PBEsol predicts that GaAlAs2 (space group P3m1) has a lowest optical phonon at the zone centre (negative if imaginary) of 61.53 cm⁻¹.
MACE-MPA-0 (machine-learned potential) predicts that AlBiO6Sc2 (space group #155) has a lowest optical phonon at the zone centre (negative if imaginary) of -201.1 cm⁻¹.
PBEsol+U predicts that cubic perovskite CaMoO3 (space group #221) has a lowest optical phonon at the zone centre (negative if imaginary) of -72.79 cm⁻¹.
PBEsol predicts that GaInN2 (space group #166) has a lowest optical phonon at the zone centre (negative if imaginary) of 126.4 cm⁻¹.